Calculated properties

ferric arsenate (FeAsO4) [C2, No. 5], Co_Fe, 1 of 4 replaced | SCAN+rVV10 | net spin moment of the cell 1 μB | largest spin moment on one atom 4.056 μB